First-principles data

At the r2SCAN level, IrRh3In4 (No. 229) shows a computed energy band gap of 0.00 eV.
According to PET-MAD-S 1.6 (machine-learned potential), Ca3SnPb2Se6 (C2/m) has a formation energy of -1.44 eV per atom.
According to r2SCAN, Ir2NiCuAl4 (No. 65) has an average DOS within approximately ±0.2 eV of the Fermi level of 0.274 states/eV per atom.
At the LDA level, YSAt (No. 11) (remark: without LO-TO splitting) shows an ω_max(Γ) of 289 cm^-1.